First-principles data

Within r2SCAN, interstitial oxygen near the interface between amorphous Al2O3 and the underlying amorphous SiO2 (5.5 Å from interface 2 in a-Al2O3, bonded to 1 O for q = +2 and to 2 Al for q = -2) (remark: one site in one model; the glass itself may hold the carrier; includes a wider rearrangement of the stack; not converged with the cell's size; the same calculation in HSE06 missed its lab check) is found to have a Fermi level above the amorphous Al2O3 VBM at which charge states +1 and 0 have equal formation energy of 0.74 eV.